Computed values

HSE06 on r²SCAN geometries run on InGaZnO₄ (amorphous), Ga atom (neighbours O at 1.82, 1.85, 1.86 and 1.93 Å; nearest metal Zn at 2.88 Å; 4.16 Å from the defect) at an O vacancy (charge +1; the missing O was bonded to 2 In and 1 Ga; nearest metals Ga at 1.9 Å, In at 2.1 Å, In at 3.0 Å, Ga at 3.7 Å and Ga at 3.7 Å) (remark: a learned potential made the glass; it may ionize in a larger cell; this form is never the stable one in HSE06) finished: s-like net spin within the atom's PAW radius = 0.008 electrons, l = 1 projected spin population in the atom's PAW augmentation sphere = 0.006 electrons, n_d↑ − n_d↓ in the atom's PAW sphere = 0.001 electrons